Task: estimate the DFT-r2SCAN result for the (0001) surface plane of Ca$_{2}$Mg$_{2}$Zn$_{15}$ (space group R-3m).
Answer: adsorption energy of intact N$_{2}$ (r²SCAN) -0.24 eV

Q: What does DFT-r2SCAN give for the (-111) surface plane of Ni$_{7}$RhSi$_{8}$ (space group P-1)?
A: The adsorption energy of intact N$_{2}$ (r²SCAN) is -0.61 eV.

Task: estimate the DFT-r2SCAN result for the (001) surface plane of Al$_{7}$Ca$_{3}$Pt$_{4}$ (space group Immm).
Answer: adsorption energy of intact N$_{2}$ (r²SCAN) -0.22 eV

Q: What does DFT-r2SCAN give for the (112) surface of MnFeGa2 (space group I4/mmm)?
A: The adsorption energy of intact N$_{2}$ (r²SCAN) is -0.29 eV.